Simulation summary

Formula; System; Method; Remark; Calculated band gap (counting any defect levels) [eV]
HfO2:Ba (Pca2₁, 6.25% cation-site substitution, 3.12% of O sites vacant for charge balance); clamped to the polar phase's (111) plane at -2% biaxial strain, in its own lowest orientation, one quasi-random Hf30Ba2O62 cell; r²SCAN+rVV10; not checked against measurements; 4.38
beryllium-doped ZnO, hexagonal BN-like polymorph with planarity enforced, 25% cation-site doping; clamped to the wurtzite phase's (0001) plane at -2% biaxial strain, one quasi-random Zn36Be12O48 cell; HSE06 on r²SCAN+rVV10 geometries; this method missed its lab check; 3.32